We ran MS-PBEl on V$_2$Se$_3$ in R-3, rhombohedral and found that its calculated E$_g$ is 0.0 eV. When Ru$_2$CuAl$_6$ in C2/c, monoclinic (uniaxial [010] strain of -1.5%, laterally clamped) is calculated with HSE06, the calculated E$_g$ is 0.0 eV. When ordered Cu$_2$HgSn$_{0.5}$Ge$_{0.5}$Se$_4$ in Amm2, orthorhombic is calculated with HSE06, the calculated E$_g$ is 0.4 eV. We ran HSE06 on HgCdAgBSe4 in I-4 and found that its calculated E$_g$ is 1.0 eV. When fluorite-type PtSn$_2$ is calculated with MS1, the calculated E$_g$ is 0.0 eV. We ran HSE06 on VMo$_3$S$_7$Se in P3m1, trigonal (lattice parameters set to VSn$_3$S$_7$Se values) and found that its calculated E$_g$ is 0.0 eV. When CsGeBiI$_6$ in P-31m, trigonal is calculated with LDA, the calculated E$_g$ is 0.4 eV. We ran HSE06+D3(BJ) on SnTiPtSe$_6$ in P-31m, trigonal and found that its calculated E$_g$ is 0.0 eV. We ran PBEsol+U on Y$_3$Al in Pm-3m, cubic and found that its calculated E$_g$ is 0.0 eV. We ran HSE06 on CdCoF$_5$ in Immm, orthorhombic (+2.4% shear deformation between [010] and [001]) and found that its calculated E$_g$ is 3.5 eV. When MoNbAs3 in C2/m (-0.8% biaxial strain in the (100) plane) is calculated with HSE06, the calculated E$_g$ is 0.0 eV. When ordered SbGaS$_{0.5}$Se$_{2.5}$ in Cm, monoclinic (+1.5% strain applied along the [001] axis) is calculated with ωB97X, the calculated E$_g$ is 5.2 eV. When Ba$_2$GeTe$_3$ in P-3m1, trigonal (lattice parameters set to Ba$_2$SnTe$_3$ values) is calculated with rSCAN, the calculated E$_g$ is 1.4 eV. We ran LDA on MgHF in Cmmm and found that its calculated E$_g$ is 3.8 eV. We ran PBEsol+SOC on Y2NOCl in P3m1 and found that its calculated E$_g$ is 2.7 eV. When AuInGeSe$_4$ in I-4, tetragonal is calculated with MS2, the calculated E$_g$ is 0.9 eV.